[r2SCAN+rVV10] a 2-atom Re cluster on Cu(100), lowest flat-lying form: min. d(Re–Re), intracluster = 2.21 Å, nearest-neighbour distance to surface Cu = 2.50 Å, qB(cluster) = 0.10 e, Σm_Hirshfeld over the cluster atoms (spin only) = 0.0 μB, adhesion energy of the cluster to the support, without cluster relaxation energy (positive = attractive) = 6.78 eV